Computed values

| crystal | symmetry | case | measured | functional | result |
|---|---|---|---|---|---|
| orthorhombic GdScS2I2 | No. 25 | - | - | r²SCAN+rVV10 | field gradient Vzz (Gd) -2.75 ×10²¹ V/m²; field gradient's asymmetry (Gd) 0.10; quadrupole coupling size (Gd) 84.6 MHz; highest NQR line (Gd) 42.4 MHz; field gradient Vzz (Sc) -0.91 ×10²¹ V/m²; field gradient's asymmetry (Sc) 0.15 |
| monoclinic Ba11Cd6Sb12 (barium cadmium antimonide) | No. 12 | - | - | r²SCAN+rVV10 | energy above hull 0.0 meV/atom; cohesive energy 3.32 eV/atom; density 5.78 g/cm³; formation energy with spin-orbit coupling -1.045 eV/atom |
| UOS | P4/nmm | - | ordered moment = 1.9 μB (for U, neutron diffraction) | r²SCAN | site moments (U) 1.73 μB; site moments (S) -0.06 μB |
| tetragonal Hf2MnCu intermetallic | No. 123 | - | - | r²SCAN | electrons per atom (filled shells, Hf 5d) 3.2; band centre from the Fermi level (filled shells, Hf 5d) -2.17 eV; electrons per atom (filled shells, Mn 3d) 5.7; band centre from the Fermi level (filled shells, Mn 3d) -2.52 eV; electrons per atom (filled shells, Cu 3d) 9.6; band centre from the Fermi level (filled shells, Cu 3d) -3.55 eV |
| cubic CaLaAgIn intermetallic | No. 216 | - | - | r²SCAN | nearest neighbours (Ca–Ag) 3.32 Å; nearest neighbours (La–Ag) 3.32 Å; nearest neighbours (La–In) 3.32 Å |
| monoclinic CsLa(CO3)2 | No. 15 | - | - | r²SCAN | mean Bader basin volume (Cs) 34.3 Å³; mean Bader basin volume (La) 18.7 Å³; mean Bader basin volume (C) 3.2 Å³; mean Bader basin volume (O) 16.4 Å³ |
| triclinic Li6Ni2O7 (lithium nickel oxide) | No. 2 | - | - | HSE | calculated band gap 2.0 eV |
| scheelite SrWO4 | I41/a | - | - | r²SCAN | mean Bader charge (Sr) 1.70 e; mean Bader charge (W) 2.98 e; mean Bader charge (O) -1.17 e |
| orthorhombic CaYGa intermetallic | No. 63 | - | - | r²SCAN | interband ε2 (0.5 eV) 45; interband ε2 (0.75 eV) 35; interband ε2 (1 eV) 28; interband ε2 (1.25 eV) 18; interband ε2 (1.5 eV) 12; interband ε2 (2 eV) 12 |
| tetragonal Ba8Pd5Au intermetallic | No. 82 | - | - | r²SCAN | bulk modulus 26 GPa |
| cubic MgZrCuAu intermetallic | No. 216 | - | - | r²SCAN | bulk modulus 119 GPa |
| trigonal Hf6ON | No. 163 | - | - | r²SCAN | shear modulus 84.5 GPa; Young's modulus 215 GPa; Poisson ratio 0.27; density 13.3 g/cm³; hydrostatic bulk modulus 159 GPa; universal anisotropy index 0.08 |
| trigonal Rb3Ag2NiCl9 (rubidium silver nickel chloride) | No. 164 | - | - | r²SCAN+U+rVV10 | states at the Fermi level per eV per atom of its element (Ag 4d) 0.63; states at the Fermi level per eV per atom of its element (Ni 3d) 0.11; states at the Fermi level per eV per atom of its element (Cl 3p) 0.25 |
| cubic NiZnP (nickel zinc phosphide) | No. 216 | - | - | r²SCAN | wavelength (dip in reflectance) 690 nm; reflectance (dip in reflectance) 13 % |
| monoclinic IrO(Se2O5)(SeO3) | No. 9 | - | - | r²SCAN+rVV10 | net magnetic moment 0.1 μB/atom |
| rhombohedral Rb4HoTm3Se8 (rubidium holmium thulium selenide) | No. 166 | - | - | r²SCAN+rVV10 | electron density of states mass 1.2 m_e; effective density of conduction states at 300 K 3.5e+19 per cm³; distance to the next conduction band 0.00 eV; hole mass 0.69 m_e; hole density of states mass 1.4 m_e; effective density of valence states at 300 K 4.2e+19 per cm³ |
| Y4Pt3Ga | Pmm2 | - | - | r²SCAN | electrons per atom (filled shells, Y 4d) 2.0; band centre from the Fermi level (filled shells, Y 4d) -2.52 eV; electrons per atom (filled shells, Pt 5d) 9.0; band centre from the Fermi level (filled shells, Pt 5d) -3.48 eV; electrons per atom (filled shells, Ga 4s) 1.2; band centre from the Fermi level (filled shells, Ga 4s) -6.46 eV |
| tetragonal BaZr2As2O | No. 123 | - | - | r²SCAN | mean Bader basin volume (Ba) 28.9 Å³; mean Bader basin volume (Zr) 14.1 Å³; mean Bader basin volume (As) 34.2 Å³; mean Bader basin volume (O) 13.1 Å³ |
| tetragonal SrAuZn2Ge (strontium gold zinc germanide) | No. 107 | - | - | r²SCAN | formation energy -0.5 eV/atom |
| monoclinic Sr2LuWO6 (strontium lutetium tungsten oxide) | No. 12 | - | - | r²SCAN+U | sizes of spin moments (with spin-orbit coupling, W) 0.41 μB |
| Sr3As2O | Pbam | - | - | r²SCAN+rVV10 | mean Bader charge (Sr) 1.44 e; mean Bader charge (As) -1.39 e; mean Bader charge (O) -1.53 e |
| triclinic K2VTe3 (potassium vanadium telluride) | No. 2 | - | - | r²SCAN+rVV10 | volume 37 Å³/atom |
| KPdPS4 | P42/mnm | - | - | r²SCAN+rVV10 | electron density of states mass 0.95 m_e; effective density of conduction states at 300 K 2.3e+19 per cm³; distance to the next conduction band 0.05 eV; hole mass 3.8 m_e; hole density of states mass 10 m_e; effective density of valence states at 300 K 8.2e+20 per cm³ |
| monoclinic C2H8MnN10 | No. 4 | - | - | r²SCAN | mean spins with what they induce (Mn) 4.93 μB |
| rhombohedral Rb4Ce3CrS8 (rubidium cerium chromium sulfide) | No. 166 | - | - | r²SCAN+rVV10 | magnetisation 0.16 T; spin polarisation at Fermi level 100 % |
| EuYGe2O7 | C2 | 151Eu Mössbauer spectrum | - | r²SCAN | isomer shift against EuF3 (Eu) 1.8 mm/s |
| orthorhombic Sc2ZrO (scandium zirconium oxide) | No. 65 | - | - | r²SCAN | shear modulus 58.3 GPa; Young's modulus 144 GPa; Poisson ratio 0.24; density 4.58 g/cm³; hydrostatic bulk modulus 91.4 GPa; universal anisotropy index 0.15 |
| tetragonal Nb2RhPt intermetallic | No. 139 | - | - | r²SCAN | states at the Fermi level per eV per atom of its element (Nb 4d) 0.96; states at the Fermi level per eV per atom of its element (Rh 4d) 0.40; states at the Fermi level per eV per atom of its element (Pt 5d) 0.21 |
| orthorhombic AgHg2BS4 | No. 31 | - | - | r²SCAN | electron mass (along c) 0.13 m_e; electron mass (along a) 0.16 m_e; electron mass (along b) 0.18 m_e |
| orthorhombic Y2Mg3Fe2 intermetallic | No. 65 | - | - | r²SCAN | states at the Fermi level per eV per atom of its element (Y 4d) 0.61; states at the Fermi level per eV per atom of its element (Fe 3d) 0.63 |
| hexagonal Y2CuSi3 (yttrium copper silicide) | No. 191 | - | - | r²SCAN | formation energy -0.8 eV/atom |
| monoclinic BiCuO3 (bismuth copper oxide) | No. 14 | - | - | r²SCAN | energy above hull 52 meV/atom; cohesive energy 3.87 eV/atom; density 7.82 g/cm³; formation energy with spin-orbit coupling -0.847 eV/atom |